Calculated properties

InN(101̄0) clean surface, reaction N2H4(g) → NH2* + NH2* (dissociative adsorption; NH2 goes to the N atom and NH2 to the In atom) at two bonded surface atoms (bare In and bare N), 1.61 nm² simulation cell
functional: r2SCAN+rVV10
interatomic distance of the newly created N-N bond in the reaction product: 1.49 angstrom
N-In bond length of the newly formed bond in the product: 2.22 angstrom